Computed values

According to DFT-PBEsol, Pb₃Cd₂S₃Se₂ (Imm2, no. 44) (on the lattice of Mg2Pb3S3Se2) has a mean distance to the nearest neighbour of 2.779 Å and a mean distance from the Cd site to its 6 nearest neighbours of 2.809 Å.
According to hybrid DFT (HSE06), ZnPtVLi (F4̄3m, no. 216) (on the lattice of LiNbPtZn) has a mean distance to the nearest neighbour of 2.659 Å and a mean distance from the V site to its 8 nearest neighbours of 2.659 Å.
At the DFT-PBEsol level, cubic Laves phase Al₂Ho (+3.6% uniaxial strain along [001], other dimensions held) (remark: not the ground state) shows a mean distance to the nearest neighbour of 2.907 Å, a shortest distance from Al to its first shell of neighbours of 2.746 Å and a longest distance from Al to its first shell of neighbours of 2.795 Å.
At the hybrid DFT (HSE06) level, AlInCdSe₄ (I4̄, no. 82) (on the lattice of MgInAlSe4) shows a mean distance to the nearest neighbour of 2.457 Å and a mean distance from the Cd site to its 4 nearest neighbours of 2.652 Å.
According to DFT (r2SCAN), Sn8Ge7Si (P3m1) (+1.5% biaxial strain in the (11-20) plane, other dimensions held) has a mean distance to the nearest neighbour of 2.628 Å, a shortest distance from Si to its first shell of neighbours of 2.629 Å and a longest distance from Si to its first shell of neighbours of 2.661 Å.
At the hybrid DFT (HSE06) level, HfSi₅N₈ (I4̄, no. 82) (+3% biaxial strain in the (001) plane, other dimensions held) shows a mean distance to the nearest neighbour of 1.783 Å, a shortest distance from N to its first shell of neighbours of 1.732 Å and a longest distance from N to its first shell of neighbours of 1.858 Å.
At the DFT (r2SCAN) level, TiPdGe (P-62m) (+2.4% uniaxial strain along [0001], other dimensions held) shows a mean distance to the nearest neighbour of 2.573 Å, a shortest distance from Ti to its first shell of neighbours of 2.729 Å and a longest distance from Ti to its first shell of neighbours of 3.053 Å.
According to DFT (r2SCAN), TlAg₈ (I4/mmm, no. 139) (remark: doubtful: the k-mesh, or the interpolation on it, may be too coarse) has a mean distance to the nearest neighbour of 2.879 Å, a lattice constant a of 8.813 Å and a lattice constant c of 4.199 Å.